Crystal & Space group & Case & Method & Result \\
\hline
Ta3As & P1 & neutral C interstitial, 32-atom cell & rev-vdW-DF2 & density of states N(E) averaged over approximately E$_F$ ± 0.4 eV 0.574 states/eV per atom \\
Cs2UI6 & P-3m1, No. 164 & (10-10) surface plane, film 7.1 angstroms in thickness & DFT-r2SCAN & largest atomic spin magnetic moment 2.073 μB \\